Within r²SCAN+rVV10 with HSE06 band edges, F on the Se site (F_Se) in monoclinic GeSeS (P2₁/c) is found to have a PL band width W(300 K) for hole capture by the -1 state of 0.40 eV.